DFT results

Calculations on the exit-channel complex of the gas-phase CoCl2 + AlI3 → CoClI + AlClI2 ligand exchange (quartet state) with ωB97X-D3(BJ) yield a Co–Cl distance (bond broken in the reaction) of 2.46 Å, a Mayer bond order for the cobalt–chlorine bond that undergoes cleavage in the reaction of 0.43, an Al–I distance (bond broken in the reaction) of 5.15 Å, a Mayer bond order for the aluminum–iodine bond that undergoes cleavage in the reaction of 0.00, a Co–I separation for the bond created by the reaction of 2.44 Å and a bond order (Mayer) of the Co–I bond formed on going from reactants to products of 1.22.